First-principles data

GGA-PBE predicts that Zr substituting for Ta (3-fold site) in Ta2NbN3 (P-6) (16.7% Zr) has a density of states within about 0.4 eV of the Fermi level of 0.118 states/eV per atom.
GGA-PBEsol predicts that the ZrHfSi₂(010) surface (Pmc2₁, no. 26) (5.2 Å film) has a surface energy of 2.51 J/m2.
MACE-MPA-0 (machine-learned potential) gives TiMo3C2N2 (P3m1) a shear modulus (Hill average) of 130.6 GPa, a Young's modulus (Hill average) of 346.9 GPa, a highest zone-centre vibration of the computed cell of 574.1 cm⁻¹ and an energy of mixing from TiMo3N4 and TiMo3C4 in the P-6m2 structure of 7.288 meV/atom.
HSE06@PBE predicts that ZrHfSSe₃ (Pm, no. 6) has a theoretical band gap of 1.04 eV.